ZrSiO<sub>4</sub> (space group I4<sub>1</sub>/amd, tetragonal), Zn interstitial
functional: r²SCAN
nearest-neighbour Zn–O distance, charge state +2: 1.91 Å
nearest-neighbour Zn–O distance, charge state +1: 1.99 Å
nearest-neighbour Zn–O distance, charge state 0: 2.02 Å